Simulation summary

Task: estimate the r²SCAN result for Pca2₁ ZrO$_{2}$ with an uncompensated oxygen-vacancy concentration of 1.56% of the O sublattice ((111) film, 0% biaxial strain, Zr$_{32}$O$_{63}$ supercell, uniform switching with O crossing the cation planes via Pbcm) (remark: the same calculation in r2SCAN+rVV10 missed its lab check; real films switch at far lower fields).
Answer: intrinsic coercive field from the path's steepest slope (forward) 14.2 MV/cm and intrinsic coercive field from the path's steepest slope (backward) 14.3 MV/cm